{"formula": "Ni5Ge", "sg": "C2/m", "xc": "r²SCAN", "d ln μ/d ln V of the magnetic moment μ": 2.34, "bulk modulus B [GPa]": 211}